| Crystal | Case | Functional | Remark | Result |
|---|---|---|---|---|
| amorphous InGaZnO₄ quenched at 270 K/ps | O atom (neighbours Ga at 1.83 Å (which has 4 O), Ga at 1.93 Å (5 O), Ga at 2.08 Å (5 O)), defect-free, melt-quenched sample 5, broadened by 1 eV, energy scale aligned to the experimental peak of ZnO | r2SCAN with half a core hole | not checked against measurements; a learned potential made the glass | O K-edge XANES peak height (absolute cross section, peak 1 of 4) 1.03 Mb; O K-edge XANES peak height (absolute cross section, 2nd of 4 peaks) 1.09 Mb; peak absorption cross section σ_peak at the oxygen K edge (3rd peak out of 4) 0.89 Mb; O K-edge XAS peak cross-section (peak 4 of 4) 0.89 Mb |
| a-InGaO (In:Ga = 3:1) | O atom (neighbours Ga at 1.90 Å (which has 5 O), In at 2.12 Å (5 O), In at 2.18 Å (6 O)), defect-free, melt-quenched sample 8, broadened by 1 eV, energy scale aligned to the experimental peak of ZnO | r2SCAN with a full core hole | not checked against measurements; a learned potential made the glass | O K-edge XANES peak height (absolute cross section, peak 1 of 4) 1.18 Mb; O K-edge XANES peak height (absolute cross section, 2nd of 4 peaks) 0.76 Mb; peak absorption cross section σ_peak at the oxygen K edge (3rd peak out of 4) 0.75 Mb; O K-edge XAS peak cross-section (peak 4 of 4) 0.39 Mb |
| a-InGaO (In:Ga = 2:1) | O atom (of a hydroxyl; neighbours Ga at 1.92 Å (which has 4 O), Ga at 2.17 Å (5 O), In at 2.37 Å (6 O); H at 0.994 Å; 0.99 Å from the defect) at interstitial H (charge +1; as a hydroxyl; nearest metals Ga at 2.2 Å, Ga at 2.5 Å, In at 2.7 Å, In at 2.8 Å and Ga at 2.8 Å), broadened by 1 eV, energy scale aligned to the experimental peak of ZnO | LAK with a full core hole on r2SCAN geometries | not checked against measurements; a learned potential made the glass | O K-edge XANES peak height (absolute cross section, peak 1 of 2) 1.35 Mb; O K-edge XANES peak height (absolute cross section, 2nd of 2 peaks) 1.33 Mb |
| amorphous mixed oxide of indium, gallium and zinc in the atomic proportions 3:1:2 | O atom (neighbours In at 2.07 Å (which has 6 O), In at 2.13 Å (6 O), In at 2.15 Å (6 O)), defect-free, melt-quenched sample 5, broadened by 1 eV, energy scale aligned to the experimental peak of ZnO | r2SCAN with half a core hole | not checked against measurements; a learned potential made the glass | O K-edge XANES peak height (absolute cross section, peak 1 of 4) 1.02 Mb; O K-edge XANES peak height (absolute cross section, 2nd of 4 peaks) 0.89 Mb; peak absorption cross section σ_peak at the oxygen K edge (3rd peak out of 4) 0.91 Mb; O K-edge XAS peak cross-section (peak 4 of 4) 0.95 Mb |